We ran GGA-PBEsol on adsorbed atomic S on the (111) surface of Pt (No. 225) (stepped (557) surface, no reconstruction, close-packed A steps separated by 13.6 Å terraces, S adsorbed every 8.3 Å along the step in a threefold hcp site formed by 2 terrace and 1 step-bottom Pt atoms) and found that its vertical distance above the unrelaxed step edge is -0.58 Å, its in-plane offset Δx from the unrelaxed step edge in the step-down direction is 3.37 Å and its d_min(S-Pt) is 2.24 Å.
We ran RPBE on rescaled r2SCAN geometries on an added boron atom in amorphous Ta2N (mean of the supercells, without zero-point correction) (remark: not checked against measurements; a learned potential made the glass) and found that its solution energy at the most stable site (per atom, from α-rhombohedral B) is -1.37 eV.
When gaseous AlCl2(OCH2CF3) (name: dichloro(2,2,2-trifluoroethoxo)aluminium) is calculated with B2GP-PLYP-D3(BJ)//ωB97X-D3(BJ) (remark: not checked against measurements), the vertical ionization potential is 11.41 eV, the IE_ad is 10.63 eV, the adiabatic electron affinity EA_ad is 1.18 eV and the vertical photodetachment energy of the anion is 2.87 eV.
We ran transition-state theory on rev-vdW-DF2//r2SCAN+rVV10 on MoCl5 adsorbed on a full inhibitor layer of hexafluoroacetylacetone (enol) (bound by Hhfac + NH2* → C5HO2F6* + NH3; 1.7 per nm²), less one molecule per cell, on a-Si3N4 surface bearing 4.3 NH2 groups and 4.3 NH groups per nm² (surface cell area 1.16 nm²) (remark: not checked against measurements; one patch of a glass that a learned potential made; the slab has a lower form; with estimated vibrations) and found that its molecular desorption activation energy from the local Arrhenius slope at 400 °C is 1.08 eV, its log10 k_des (k_des in s⁻¹) for desorption of the intact molecule at 250 °C is 7.5, its log10 k_des (k_des in s⁻¹) for desorption of the intact molecule at 400 °C is 9.9 and its log10 k_des (k_des in s⁻¹) for desorption of the intact molecule at 550 °C is 11.3.
We ran r²SCAN on an O atom (bonded to 3 Ga at 1.83 to 1.94 Å) in amorphous Ga2O3 (a-Ga2O3) (non-defective cell, melt-quench realization 3) (remark: such values missed their lab check; a learned potential made the glass) and found that its C_Q (e²qQ/h) of ¹⁷O is 6.33 MHz and its quadrupole asymmetry parameter η is 0.23.
We ran transition-state theory on rev-vdW-DF2//r2SCAN+rVV10 on the etch step H2O2(g) → H2O (near the surface, with no covalent bond to it) + O (on its neighbour Si and the site's own Ge), with the surface's Si-Ge (the named bond) parted (the first reaction of H2O2 near the Ge-Si dimer bond of (*Ge)2(*SiH)GeH) on Si0.5Ge0.5(100) (2×1) reconstruction with one H on each atom of the dimers (1.22 nm² supercell) (remark: r2SCAN+rVV10 missed its lab check on barriers; another bond may react more easily; one random arrangement of the alloy) and found that its log10 of the rate per vacant site in s⁻¹ for barrier crossing from the gas phase, 1 Torr and 25 °C is -3.2, its log10 of the rate per vacant site in s⁻¹ for barrier crossing from the gas phase, 1 Torr and 250 °C is -0.8, its log10 of the rate per vacant site in s⁻¹ for barrier crossing from the gas phase, 1 Torr and 600 °C is 0.7, its log10 k_ads→TS (s⁻¹) at 25 °C, adsorbed state as reactant is 3.4 and its log10 k_ads→TS (s⁻¹) at 250 °C, adsorbed state as reactant is 7.0.
We ran r2SCAN+rVV10 on r2SCAN geometries on cleavage on the (11-20) plane of Ru (No. 194) (interlayer spacing 1.35 Å at the cleavage plane) (remark: not checked against measurements; r2SCAN probably overstates the clean faces' magnetism) and found that its relaxed cleavage energy (sum over both faces, 1×1 cell) is 7.96 J/m2, its rigid W_sep (both faces together, unrelaxed) is 8.15 J/m2 and its σ_max of the rigid traction–separation curve (estimated at the r²SCAN peak position) is 47.6 GPa.
When an O atom (bonded to 3 In; 3.84 Å from the defect) at interstitial H (charge -1; as H on metal; nearest metals Zn at 1.7 Å, In at 1.8 Å, Zn at 2.5 Å, In at 2.8 Å and Zn at 3.3 Å) in amorphous In-Zn mixed oxide with a molar In-to-Zn ratio of 1:1 is calculated with LAK on r2SCAN geometries (remark: such values missed their lab check; a learned potential made the glass; usually not the lowest form at this charge), the C_Q (e²qQ/h) of ¹⁷O is 5.20 MHz.
We ran PBE0-D3(BJ)//ωB97X-D3(BJ) on the gas-phase dissociation Si(OMe)3(OiPr) → Si(OMe)3 + OiPr (remark: not checked against measurements) and found that its D_0 is 5.12 eV.
We ran r²SCAN on O_i in a-In-Ga-O (In:Ga = 2:1) (where, in charge state 0, a peroxide bond joins an O lying 1.96 and 2.23 Å from two Ga atoms to an O lying 1.96 Å from Ga and 2.28 Å from In) (remark: a learned potential made the glass; not checked against measurements, and a related check on crystals missed; a single hole may be bound too weakly; one site in one model) and found that its (0/-) CTL below the CBM is 0.43 eV, its (-/2-) CTL below the CBM is 0.68 eV, its acceptor ionization energy (0/-) is 1.02 eV and its (-/2-) CTL above the VBM is 0.77 eV.
We ran DD-r2SCAN on a Tc-for-Ga substitution in hexagonal GaN (lowest-energy configuration for each charge state) (remark: not checked against measurements) and found that its lowest principal value of the elastic dipole tensor for q = +2, EF = E_VBM (positive = expansive) is 0.8 eV, its second-largest principal value of the elastic dipole tensor Pij at q = +2 with the Fermi level at the valence band edge (positive sign for expansion) is 8.8 eV and its highest principal component of the elastic dipole tensor, P_max (charge state +2, Fermi level at the valence band maximum, positive for expansion of the host) is 8.8 eV.
When the aqueous cleavage of the Si-O bond of SiF3-OB(OH)3⁻ (a cluster model of borosilicate glass) by water (helped by H3PO4) (associative pathway, 3 additional explicit waters, etchant concentration 1 mol/L) is calculated with ωB97M-V/SMD//B3LYP-D4 (remark: this method missed its lab check), the electronic energy change from the isolated reactants to intermediate 3 (adduct) is -72.8 kJ/mol, the electronic energy of the fourth transition state relative to the separated reactants (Si-O forms) is -56.4 kJ/mol, the ΔE(INT4, adduct) vs. separated reactants is -89.9 kJ/mol, the ΔE_elec of TS5 (Si-O bond rupture) relative to infinitely separated reactants is -54.7 kJ/mol and the Eel(product complex) − Eel(separated reactants) is -83.3 kJ/mol.
When the carbon-depositing step CCHCHCC* → CHCHCC* + C* on the (111) face of molybdenum is calculated with r2SCAN+rVV10//rev-vdW-DF2 (remark: the same calculation in rev-vdW-DF2 missed its lab check; a much lower path may exist), the activation barrier relative to the adsorbed reactant is 1.22 eV.
We ran r2SCAN (VASP) on Ca on Ag's site at the intrinsic stacking fault on (111) in Ag (No. 225) (remark: not checked against measurements) and found that its E_seg at the site nearest the fault plane, negative for binding is -0.028 eV.
When Pt on Si's site in alpha-quartz SiO2 (P3221) (charge +1, spin 1/2, about C2 symmetry, nucleus: O with 1 Si at 1.68 Å and 1 Pt at 1.88 Å, 1.88 Å from the atom with the most spin, mean of 2 alike) is calculated with DD-PBE0 on HSE06 geometries (remark: the ground state is unsure), the ¹⁷O hyperfine coupling (Axx + Ayy + Azz)/3 is -2.83 MHz, the ¹⁷O dipolar hyperfine coupling T (A∥ = a_iso + 2T) is -45.8 MHz, the ¹⁷O nuclear quadrupole coupling e²Qq/h is -11.2 MHz and the local spin population from Voronoi analysis is 0.229 electrons.
When a vacant O site near the boundary between a nitrided SiO2 film and the polar faces of the 4H polytype of SiC (depth 3.0 Å in a-SiO2 from interface 1, Si-face 4H-SiC(0001)/nitrided SiO2, site bound to 2 Si) is calculated with HSE (remark: one site in one model), the net spin moment, q = +1 is 1 Bohr magnetons, the nearest Si–Si spacing across the vacancy for q = +1 is 4.13 Å and the peak single-atom spin from Hirshfeld population analysis, on Si, in the +1 charge state is 0.60 Bohr magnetons.
We ran HSE06 on r2SCAN+rVV10 geometries on calcium-doped ZrO2, antipolar orthorhombic phase (Pbca), 3.12% of cation sites doped, 1.56% of oxygen sites vacant as compensation (lattice-matched to the polar phase's (111) plane under +1% biaxial strain, own minimum-energy orientation, cation disorder from a single Zr31CaO63 SQS) (remark: not checked against measurements) and found that its film energy relative to the polar orthorhombic phase (Pca2_1) film is -0.1 meV per formula unit.
When Ru_Al substitution at the Σ3 (111)[1-10] STGB in CsCl-type RuAl (GB solute coverage = 3.24 atoms nm⁻²) is calculated with r2SCAN + Landauer transport (remark: this method missed its lab check on pure metals' clean boundaries; may not be converged), the solute-induced increase in specific grain boundary resistance is -0.27 fΩ m², the areal resistance is 1.23 fΩ m², the mean electron reflectance is 63.1 % and the Landauer conductance per unit area is 0.5113 ×10¹⁵ S/m².
We ran RPBE ΔSCF on r2SCAN+rVV10 geometries on a surface W atom (bonded to 3 N; 2.2 Å below the surface's top heavy atom; one of 16 alike) of bare tetragonal W2N(001), of the β-Mo2N type (remark: its lab check passed, but had no case like this; the surface is metastable, as it has a lower form; its calibration, in a metal, may not carry over) and found that its EB(W 4f7/2) (EF = 0, calibrated to one experimental line) is 31.77 eV.
We ran PBEsol ΔSCF on r2SCAN+rVV10 geometries on a Si atom (in C3H9Si; bonded to 3 C, and to O of the surface) of the adsorbed product of the step O-H* + SiMe3(NMe2) → O-SiMe3* + HNMe2 on 4H-SiC(0001), with one OH on each top Si atom (coverage 1.02 per nm²) (remark: its lab check passed, but had no case like this; an idealized termination; the product may have lower forms) and found that its Si 2p3/2 binding energy (referenced to the vacuum level of the adsorbate-free surface, calibrated to one measured line) is 105.69 eV and its silicon 2p3/2 core-electron binding energy shift (ΔCEBE) from the same level in the substrate is 0.40 eV.
When substitutional Cd in cubic diamond (C) is calculated with r2SCAN with HSE06 band edges (remark: the host's gap may be too narrow), the (+/0) CTL above the VBM is 1.79 eV, the donor ionization energy (+/0) is 3.51 eV, the acceptor ionization energy (0/-) is 2.70 eV and the (0/-) CTL below the CBM is 2.60 eV.
We ran r²SCAN on interstitial Na (Na_i) diffusion in B1 MgO (path: the lowest for long-range travel, charge +1) (remark: a rival form or path lies close; not checked against measurements) and found that its ΔP_min, lowest principal value of the transition-state elastic dipole tensor less the orientational average of the ground-state one (P > 0 for expansion) is -16.2 eV, its second-largest eigenvalue of the migration dipole tensor P_sad − ⟨Pgs⟩, ground state averaged over its orientations, positive sign for dilation is 9.4 eV and its largest principal value of the saddle-point elastic dipole tensor relative to the orientationally averaged ground-state dipole tensor (positive for lattice expansion) is 13.2 eV.
We ran rev-vdW-DF2 on SiH4 adsorbed on the Si-terminated NbSi2(10-12) surface (remark: some starts fell apart, so it may be short-lived) and found that its shortest Si(adsorbate)–Si(surface) bond length is 2.70 Å, its shortest Si-Nb distance (adsorbate Si, surface Nb) is 2.71 Å, its shortest H-Nb distance (adsorbate H, surface Nb) is 1.90 Å and its r_max(Si–H), adsorbate-internal bonds is 1.71 Å.
We ran PBE0-D3(BJ) on the gas-phase reaction SiEtCl3 → SiHCl3 + C2H4 (remark: not checked against measurements) and found that its reaction enthalpy at 298 K is 163.2 kJ/mol and its entropy change of the reaction at 298 K and 1 bar is 147 J/(mol K).